DFT results

r²SCAN+rVV10 gives Fm-3m HfN(100) on Fm-3m GeTe(100) (remark: this method failed a lab check: work of separation) a W_sep of 1.41 J/m^2.
r²SCAN+rVV10 gives I4/mmm TiAl3(001) on Fm-3m SnF3(100) (remark: this method failed a lab check: work of separation) a W_sep of 1.50 J/m^2.